Ge-O scission by HF (aqueous, Ge cluster model Ge(GeH3)3-OH), 3 further explicit waters, etchant at 1 mol/L, direct path with no adduct by ωB97M-V/C-PCM//B3LYP-D4 (remark: this method missed its lab check) → G(reactant complex) − G(separated reactants) at 25 °C 17.8 kJ/mol, Gibbs free energy of the transition state (Ge–F formation, Ge–O cleavage, 4 H transfers) relative to the separated reactants at 25 °C 83.6 kJ/mol, Gibbs free energy of the product complex relative to the separated reactants at 25 °C 6.5 kJ/mol
normal Al-O bond near the interface of a-ZrO2 on a-Al2O3, 1.0 Å into the amorphous Al2O3 from interface 1, total charge 0, reaction: among the atoms of Al-O + HF, a step that breaks Zr-F, Zr-F, O-Al, O-H and Al-O and forms O-H, Al-F and Al-F by r2SCAN+rVV10 (remark: one path at one site in one model; a more direct path may be much lower; an end point may not be fully relaxed; not checked against measurements) → saddle-point energy relative to the neutral site and HF at infinite separation 0.91 eV
α-alumina, C-vacancy pair (C_O–V_O), charge -1, spin 1/2, about C1 symmetry, nucleus: O with 4 Al at 1.88 to 1.99 Å, 1.95 Å from the atom with the most spin by hybrid DFT (HSE06) → principal component of A(¹⁷O) with the smallest absolute value -23.1 MHz, oxygen-17 hyperfine interaction tensor eigenvalue with the middle absolute value -23.2 MHz, ¹⁷O principal hyperfine coupling constant (largest in magnitude) -34.2 MHz, core-polarisation term of the isotropic ¹⁷O HFCC 2.40 MHz
polar orthorhombic (Pca21) HfO2 with Ce on 6.25% of the cation sites, (111) film at 0% biaxial strain, one quasi-random Hf30Ce2O64 cell, uniform polarization reversal with the polar and spacer layers swapping roles by DFT (LDA) (remark: not checked against measurements) → energy of the polarization-reversed state with respect to the starting state, for a fixed dopant arrangement 0.0 meV per formula unit, half the switched polarization along c 53.8 μC cm⁻²
In-Ga-Zn oxide (amorphous, 2:1:2 metal atomic ratio), O atom (bonded to 2 In and 2 Ga at 1.88 to 2.56 Å), defect-free, quenched sample 1 by DFT (r2SCAN) (remark: such values missed their lab check; a learned potential made the glass) → ¹⁷O NMR quadrupolar coupling parameter C_Q 4.16 MHz, quadrupolar asymmetry parameter ηQ 0.31
a-SiO2 (4.1 OH/nm²), band of the antisymmetric C-H stretch of CH3 bonded to N (the 3rd highest in wavenumber of 3 such; 2 modes per cell) at the reacting site after the step O-H* + O-Hf(C5H5)(NMe2)2* → (O)2Hf(C5H5)(NMe2)* + HNMe2 (earlier: HfCp(NMe2)3 binds at O-H and loses NMe2 as HNMe2), 1.5 nm² cell by r2SCAN+rVV10 (remark: not checked against measurements; one small patch, and a learned potential made the glass; the product may have lower forms) → infrared band strength per cell for out-of-plane polarisation 9.4 km/mol
unsupported 5-cation-layer ZrO2 (001) slab cleaved from the antipolar Pbca phase, indexed on a 10.1 × 5.3 × 5.1 Å cell, bare by r2SCAN+rVV10 (remark: not checked against measurements) → mean cation–anion bond length in cation layer 1 (numbered from the surface, average of the two faces) 2.066 Å, mean cation–anion bond length in cation layer 2 (numbered from the surface, average of the two faces) 2.149 Å, mean cation–anion bond length in cation layer 3 (numbered from the surface, average of the two faces) 2.151 Å
the aqueous cleavage of the Si-N bond of Si(CH3)2(NH2)-NHSiH3 (a cluster model of SiCN) by F⁻, 3 further explicit waters, etchant at 1 mol/L, associative path by ωB97M-V/SMD//B3LYP-D4 (remark: this method missed its lab check) → E_elec(RC) rel. to isolated reactants -43.8 kJ/mol, Eel(TS1, Si-F formation) − Eel(separated reactants) 4.5 kJ/mol, ΔE_elec of the intermediate (adduct) vs. separated reactants -4.3 kJ/mol, electronic energy ΔEel of the second TS (H transfer with rupture of the Si–N bond) referenced to the infinitely separated reactants 26.8 kJ/mol, E_elec(PC) rel. to isolated reactants -8.2 kJ/mol
gas-phase dissociative ionization e⁻ + LaCl2(NEtMe) → LaCl2⁺ + NEtMe + 2 e⁻ by ωB97M-V//ωB97X-D3(BJ) (remark: not checked against measurements) → thermochemical reaction threshold ΔE(0 K) 9.69 eV
t-HfO2 (space group P42/nmc) with 6.25% Mo on the cation sublattice and 3.12% compensating cation vacancies per cation site, stress-free, one quasi-random Hf29Mo2O64 cell by hybrid DFT (HSE06) (remark: not checked against measurements; the tetragonal cell is distorted, and is tetragonal only on average) → shortest cell edge in the pseudocubic setting 5.056 Å, middle pseudocubic lattice parameter 5.085 Å, longest edge of the pseudocubic cell 5.219 Å
P_S in free-standing monolayer 1T-ZrS2 by hybrid DFT (HSE06) (remark: a lower bound, as the guest's own compounds aren't counted; not checked against measurements) → neutral-defect formation energy (zirconium-rich, P from black phosphorus) 0.41 eV, neutral-defect formation energy (sulfur-rich, P from black phosphorus) 3.05 eV
(0001) graphite surface, one impact of a neutral 14 eV Ar atom, incident at 45° from the normal, on a line that passes 1.90 Å from C at the top and 1.47 Å from C at the top, slab at 0 K, at the moment of the greatest force on the projectile by DFT (r2SCAN) (remark: not checked against measurements; one trajectory, not a mean) → potential energy U, with U = 0 for the slab at rest and the projectile infinitely far away 5.20 eV
AcBbA BcCaB configuration of double-layer Ga2Se3 (α-In2Se3 structure type, inner cations tetrahedral, outer cations octahedral), sites lettered from the bottom, anions in capitals by rev-vdW-DF2 with spin-orbit coupling (remark: not checked against measurements) → VBM vs. upper vacuum level (at 0.29 of Γ→M) -6.160 eV, wavefunction weight on layer 1 from the bottom at the valence band edge Ev 2 %, wavefunction weight on layer 2 from the bottom at the valence band edge Ev 98 %, Γ-point CB edge position vs. top vacuum level -5.479 eV, proportion of the conduction-band-edge state localised in layer 1 from the bottom 50 %, proportion of the conduction-band-edge state localised in layer 2 from the bottom 50 %
gas-phase reaction W(O)H4 → W(O)H3 + H by ωB97M-V//PBE0-D3(BJ) (remark: not checked against measurements) → bond dissociation enthalpy at 298 K 263.5 kJ/mol, reaction free energy at 298 K and 1 bar 226 kJ/mol, reaction free energy at 500 K and 1 bar 201 kJ/mol, reaction free energy at 700 K and 1 bar 174 kJ/mol
gas-phase dissociative electron attachment e⁻ + GaMe2(CH2Ph) → GaMe(CH2Ph)⁻ + CH3 by ωB97M-V//ωB97X-D3(BJ) (remark: not checked against measurements) → thermochemical reaction threshold ΔE(0 K) 1.84 eV
amorphous InGaZnO4 quenched at 3 K/ps, O atom (bonded to 2 In and 2 Ga at 1.99 to 2.24 Å), defect-free, quenched sample 8 by r2SCAN with semicore states (remark: such values missed their lab check; a learned potential made the glass; the sign means little, as η is near 1) → ¹⁷O NMR quadrupolar coupling parameter C_Q -1.95 MHz